Simulation summary

| crystal | symmetry | functional | net magnetization [μB/atom] |
|---|---|---|---|
| GdScCu4 | P21/m, monoclinic | HSE12s | 1.26 |